{"formula": "the gas-phase reaction AlMeCl2(NH3) → AlMeCl2 + NH3", "xc": "a collision-limit estimate on CCSD(T)//PBE0-D3(BJ)", "remark": "not checked against measurements", "log10 of an upper bound on the high-pressure rate constant in s⁻¹ at 200 °C": 3.1, "log10 of an upper bound on the high-pressure rate constant in s⁻¹ at 300 °C": 5.6, "log10 of an upper bound on the high-pressure rate constant in s⁻¹ at 400 °C": 7.4}
{"formula": "gas-phase reaction Ta(CF3)Cl4 → TaCl4 + CF3", "xc": "a collision-limit estimate on PBE0-D3(BJ)", "remark": "not checked against measurements", "log10 of an upper bound on the high-pressure rate constant in s⁻¹ at 200 °C": -1.3, "log10 of an upper bound on the high-pressure rate constant in s⁻¹ at 300 °C": 2.3}
{"formula": "gas-phase reaction HfPh(OMe)3 → Hf(OMe)3 + Ph", "xc": "a collision-limit estimate on CCSD(T)//PBE0-D3(BJ)", "remark": "not checked against measurements", "log10 of an upper bound on the high-pressure rate constant in s⁻¹ at 200 °C": -20.8, "log10 of an upper bound on the high-pressure rate constant in s⁻¹ at 300 °C": -13.7, "log10 of an upper bound on the high-pressure rate constant in s⁻¹ at 400 °C": -8.7}
{"formula": "gas-phase reaction AlCl2(OAc) → AlCl2 + OAc", "xc": "a collision-limit estimate on CCSD(T)//PBE0-D3(BJ)", "remark": "not checked against measurements; the program warned about an electronic state", "log10 of an upper bound on the high-pressure rate constant in s⁻¹ at 200 °C": -44.4, "log10 of an upper bound on the high-pressure rate constant in s⁻¹ at 300 °C": -33.2, "log10 of an upper bound on the high-pressure rate constant in s⁻¹ at 400 °C": -25.4}
{"formula": "gas-phase reaction GaCl2(Me-amd) → GaCl2 + Me-amd", "case": "Me-amd: N,N'-dimethylacetamidinato", "xc": "a collision-limit estimate on PBE0-D3(BJ)", "remark": "not checked against measurements", "log10 of an upper bound on the high-pressure rate constant in s⁻¹ at 200 °C": -22.9, "log10 of an upper bound on the high-pressure rate constant in s⁻¹ at 300 °C": -15.4, "log10 of an upper bound on the high-pressure rate constant in s⁻¹ at 400 °C": -10.1}
{"formula": "gas-phase reaction Cu(hfac)(CNMe) → Cu(hfac) + CNMe", "case": "CNMe: methyl isocyanide, hfac: hexafluoroacetylacetonato", "xc": "a collision-limit estimate on CCSD(T)//PBE0-D3(BJ)", "remark": "not checked against measurements", "log10 of an upper bound on the high-pressure rate constant in s⁻¹ at 200 °C": -3.8, "log10 of an upper bound on the high-pressure rate constant in s⁻¹ at 300 °C": 0.0, "log10 of an upper bound on the high-pressure rate constant in s⁻¹ at 400 °C": 2.6}
{"formula": "the gas-phase reaction [Ca(Me-amd)2]2 → 2 Ca(Me-amd)2", "case": "Me-amd: N,N'-dimethylacetamidinato", "xc": "a collision-limit estimate on PBE0-D3(BJ)", "remark": "not checked against measurements", "log10 of an upper bound on the high-pressure rate constant in s⁻¹ at 200 °C": -0.7, "log10 of an upper bound on the high-pressure rate constant in s⁻¹ at 300 °C": 2.7, "log10 of an upper bound on the high-pressure rate constant in s⁻¹ at 400 °C": 5.1}
{"formula": "the gas-phase reaction InMe2(CF3) → InMe(CF3) + Me", "xc": "a collision-limit estimate on ωB97M-V//PBE0-D3(BJ)", "remark": "not checked against measurements", "log10 of an upper bound on the high-pressure rate constant in s⁻¹ at 200 °C": -12.0, "log10 of an upper bound on the high-pressure rate constant in s⁻¹ at 300 °C": -6.7, "log10 of an upper bound on the high-pressure rate constant in s⁻¹ at 400 °C": -3.0}
{"formula": "the gas-phase reaction Ga(OAc)3 → Ga(OAc)2 + OAc", "xc": "a collision-limit estimate on CCSD(T)//PBE0-D3(BJ)", "remark": "not checked against measurements; the program warned about an electronic state", "log10 of an upper bound on the high-pressure rate constant in s⁻¹ at 200 °C": -30.2, "log10 of an upper bound on the high-pressure rate constant in s⁻¹ at 300 °C": -21.3, "log10 of an upper bound on the high-pressure rate constant in s⁻¹ at 400 °C": -15.1}
{"formula": "gas-phase reaction TiH(OMe)3 → Ti(OMe)3 + H", "xc": "a collision-limit estimate on PBE0-D3(BJ)", "remark": "not checked against measurements", "log10 of an upper bound on the high-pressure rate constant in s⁻¹ at 200 °C": -9.0, "log10 of an upper bound on the high-pressure rate constant in s⁻¹ at 300 °C": -4.4, "log10 of an upper bound on the high-pressure rate constant in s⁻¹ at 400 °C": -1.2}
{"formula": "gas-phase reaction Cr(CO)5(NH3) → Cr(CO)5 + NH3", "xc": "a collision-limit estimate on ωB97M-V//PBE0-D3(BJ)", "remark": "not checked against measurements", "log10 of an upper bound on the high-pressure rate constant in s⁻¹ at 200 °C": 4.9, "log10 of an upper bound on the high-pressure rate constant in s⁻¹ at 300 °C": 7.1, "log10 of an upper bound on the high-pressure rate constant in s⁻¹ at 400 °C": 8.6}
{"formula": "gas-phase reaction Ru(CO)4(SMe2) → Ru(CO)4 + Me2S", "xc": "a collision-limit estimate on r²SCAN-D4//PBE0-D3(BJ)", "remark": "not checked against measurements", "log10 of an upper bound on the high-pressure rate constant in s⁻¹ at 200 °C": 6.4, "log10 of an upper bound on the high-pressure rate constant in s⁻¹ at 300 °C": 8.6, "log10 of an upper bound on the high-pressure rate constant in s⁻¹ at 400 °C": 10.1}